InGaZnO4 (amorphous, quench rate = 270 K/ps), Zn atom (neighbours O at 1.96, 1.99, 2.01 and 2.03 Å; H at 1.79 Å; nearest metal Ga at 3.06 Å; 1.79 Å from the defect) at interstitial H (charge 0; as H on metal; nearest metals Zn at 1.8 Å, Ga at 2.3 Å, Zn at 2.4 Å, Ga at 2.5 Å and Ga at 3.3 Å)
functional: DFT-r2SCAN
remark: a learned potential made the glass; the structure isn't a minimum in HSE06; the isotropic part lacks core polarization; this form is never the stable one in HSE06
isotropic ⁶⁷Zn hyperfine coupling: -12.2 MHz
principal ⁶⁷Zn hyperfine value (smallest in size): 5.1 MHz
principal ⁶⁷Zn hyperfine value (middle in size): -19.3 MHz
principal ⁶⁷Zn hyperfine value (largest in size): -22.4 MHz

non-crystalline In–Ga–Zn oxide with [In]:[Ga]:[Zn] = 1:3:6, Zn atom (bonded to 4 O at 1.86 to 2.15 Å), sample 1, generated by quenching, no defect introduced
functional: DFT-r2SCAN
remark: such values missed their lab check; a learned potential made the glass
quadrupole coupling C_Q of ⁶⁷Zn: -27.6 MHz
field-gradient asymmetry η: 0.85